DFT results

CdPb<sub>2</sub>S<sub>2</sub>Se (Imm2, #44), +0.75% [001]/[100] shear strain | GLLB-SC | mean electron mass 0.20 m_e
Sn<sub>8</sub>TeSe<sub>7</sub> (Cm, #8) | SOGGA | mean electron mass 0.21 m_e
Ac<sub>2</sub>SeTeF<sub>2</sub> (P-3m1, #164) | r²SCAN+rVV10 | mean electron mass 0.34 m_e
ScGaH4F2 (I4/mmm) | EV93 (remark: doubtful) | mean electron mass 0.83 m_e
InZnRbCl<sub>6</sub> (P312, #149) | optPBE-vdW | mean electron mass 0.68 m_e
Pb2SeTe, sheet | PBEsol (remark: doubtful) | mean electron mass 0.18 m_e
Pb<sub>7</sub>Se<sub>6</sub>Te (R3m, #160) | vdW-DF | mean electron mass 0.43 m_e
AgLi<sub>2</sub>F<sub>3</sub> (P-3m1, #164) | PBEsol | mean electron mass 1.02 m_e
TaBiCa<sub>2</sub>O<sub>6</sub> (Fm-3m, #225) | TPSS (remark: doubtful) | mean electron mass 0.56 m_e
Al4C2SSe (I-4) | r²SCAN | mean electron mass 0.32 m_e
POBr<sub>3</sub> (Pmn2<sub>1</sub>, #31), keeping the POCl<sub>3</sub> lattice | r²SCAN+D3(BJ) (remark: doubtful) | mean electron mass 1.82 m_e
CaSe (R-3m, #166) | rev-vdW-DF2 | mean electron mass 0.33 m_e
H<sub>4</sub>SnNCl<sub>3</sub> (R3, #146) | LAK | mean electron mass 0.83 m_e
Sr2AsCl (R-3m) | HSE06 | mean electron mass 0.30 m_e
Pb<sub>5</sub>S<sub>3</sub>Se<sub>2</sub> (Immm, #71) | HSE06 (remark: doubtful) | mean electron mass 0.15 m_e
cubic CdKF<sub>3</sub> (Pm-3m, #221), keeping the RbCdF<sub>3</sub> lattice | PBEsol | mean electron mass 0.44 m_e
Cd<sub>5</sub>S<sub>4</sub>Se (R3m, #160), -1% (0001) biaxial strain | PBEsol | mean electron mass 0.09 m_e
AlYO<sub>3</sub> perovskite | PBEsol | mean electron mass 1.49 m_e
Ga₂SrAsPO₇ (R3) | r²SCAN | mean electron mass 2.15 m_e
Cs2NaScCl6 double perovskite (Fm-3m), -1% biaxial strain in the (001) plane | rSCAN (remark: doubtful: the result may have an error that comes from the set-up or the analysis) | mean electron mass 2.78 m_e
AlInScN<sub>3</sub> (P3m1, #156), under uniaxial strain of +1.2% in the [0001] direction | r²SCAN | mean electron mass 0.29 m_e
Ge<sub>2</sub>Bi<sub>2</sub>S<sub>2</sub>Te<sub>3</sub> (R3m, #160) | LDA | mean electron mass 0.21 m_e
LiBaSbICl5 (P1) | SCAN | mean electron mass 0.77 m_e
InScO<sub>3</sub> (P2/m, #10) | BLYP | mean electron mass 0.56 m_e